r2SCAN gives cadmium monosulfide (F-43m) (under [100] uniaxial tensile stress) (remark: past the first instability in r2SCAN) a [010] lateral strain at a longitudinal tensile strain of 55% of -14.3 % and a [010] lateral strain at a longitudinal tensile strain of 57.5% of -16.6 %. r2SCAN predicts that strontium difluoride (Fm-3m) (CaF2 prototype, tensile axis ∥ [111], all other σ_ij = 0) has a [1-10] lateral strain at a longitudinal tensile strain of 15% of -3.5 %, a [1-10] lateral strain at a longitudinal tensile strain of 17.5% of -3.8 % and a [1-10] lateral strain at a longitudinal tensile strain of 20% of -4.1 %. r2SCAN predicts that an ordered alloy with Al on 1 of 16 W sites in W (Im-3m) (neutral W15Al cell of symmetry Pm-3m, in tension along [100], other stresses relaxed) has a transverse strain ε_⊥ orthogonal to [010] and the load under an applied tensile strain of 15% of -4.6 % and a transverse strain ε_⊥ orthogonal to [010] and the load under an applied tensile strain of 17.5% of -5.6 %. r2SCAN gives titanium monoaluminide (P4/mmm) (L10 phase, relaxed tension in the [100] direction) (remark: run without spin, though a magnetic state lies lower at the highest stress) a [010] lateral strain at a longitudinal tensile strain of 1% of -0.3 %, a [010] lateral strain at a longitudinal tensile strain of 2.5% of -0.8 %, a [010] lateral strain at a longitudinal tensile strain of 5% of -1.5 %, a [010] lateral strain at a longitudinal tensile strain of 7.5% of -2.3 %, a [010] lateral strain at a longitudinal tensile strain of 10% of -2.0 % and a [010] lateral strain at a longitudinal tensile strain of 12.5% of -1.4 %. r2SCAN predicts that aluminium nitride (F-43m) (under [110] uniaxial tensile stress) has a transverse strain ε_⊥ orthogonal to [001] and the load under an applied tensile strain of 1% of 0.1 %, a transverse strain ε_⊥ orthogonal to [001] and the load under an applied tensile strain of 2.5% of 0.3 %, a transverse strain ε_⊥ orthogonal to [001] and the load under an applied tensile strain of 5% of 0.8 %, a transverse strain ε_⊥ orthogonal to [001] and the load under an applied tensile strain of 7.5% of 1.2 %, a transverse strain ε_⊥ orthogonal to [001] and the load under an applied tensile strain of 10% of 1.7 % and a transverse strain ε_⊥ orthogonal to [001] and the load under an applied tensile strain of 12.5% of 2.1 %. r2SCAN predicts that ordered Mn-for-Ga substitution (1 per 8 Ga sites) in gallium monoarsenide (F-43m) (Ga7MnAs8 (F-43m), uncharged cell, stretched in the [111] direction with all other strains free to relax) has a [1-10] lateral strain at a longitudinal tensile strain of 15% of -2.2 %, a [1-10] lateral strain at a longitudinal tensile strain of 16.6% of -2.3 %, a [1-10] lateral strain at a longitudinal tensile strain of 17.5% of -2.2 %, a [1-10] lateral strain at a longitudinal tensile strain of 18.8% of -2.2 % and a [1-10] lateral strain at a longitudinal tensile strain of 20% of -2.2 %. r2SCAN predicts that ordered Pd-for-Ru substitution (1 per 16 Ru sites) in elemental ruthenium (P63/mmc) (Ru15Pd (P-6m2), uncharged cell, stretched in the [0001] direction with all other strains free to relax) (remark: run without spin, though a magnetic state lies lower at the highest stress) has a [2-1-10] lateral strain at a longitudinal tensile strain of 12.5% of -2.3 %, a [2-1-10] lateral strain at a longitudinal tensile strain of 15% of -2.8 % and a [2-1-10] lateral strain at a longitudinal tensile strain of 17.5% of -3.2 %. r2SCAN predicts that ScN (Fm-3m) (in tension along [110], other stresses relaxed) has a transverse strain ε_⊥ orthogonal to [001] and the load under an applied tensile strain of 1% of -0.1 %, a transverse strain ε_⊥ orthogonal to [001] and the load under an applied tensile strain of 2.5% of -0.3 % and a transverse strain ε_⊥ orthogonal to [001] and the load under an applied tensile strain of 5% of -0.4 %. PBEsol gives equiatomic cobalt-iron (Pm-3m) (under [100] uniaxial tensile stress) a transverse strain ε_⊥ orthogonal to [010] and the load under an applied tensile strain of 12.5% of -5.0 %, a transverse strain ε_⊥ orthogonal to [010] and the load under an applied tensile strain of 13.1% of -5.3 %, a transverse strain ε_⊥ orthogonal to [010] and the load under an applied tensile strain of 13.8% of -5.6 % and a transverse strain ε_⊥ orthogonal to [010] and the load under an applied tensile strain of 15% of -6.3 %. r2SCAN gives AlAs (F-43m) (under a constant hydrostatic pressure of 8 GPa, in tension along [111], other stresses relaxed, stress and strain counted from the hydrostatic state) a [1-10] lateral strain at a longitudinal tensile strain of 15% of -2.9 %, a [1-10] lateral strain at a longitudinal tensile strain of 17.5% of -3.1 %, a [1-10] lateral strain at a longitudinal tensile strain of 20% of -3.3 %, a [1-10] lateral strain at a longitudinal tensile strain of 22.5% of -3.3 % and a [1-10] lateral strain at a longitudinal tensile strain of 25% of -3.3 %. r2SCAN predicts that metallic silver (Fm-3m) (under [111] uniaxial tensile stress) has a [1-10] lateral strain at a longitudinal tensile strain of 1% of -0.3 %, a [1-10] lateral strain at a longitudinal tensile strain of 2.5% of -0.7 %, a [1-10] lateral strain at a longitudinal tensile strain of 5% of -1.3 % and a [1-10] lateral strain at a longitudinal tensile strain of 7.5% of -1.7 %.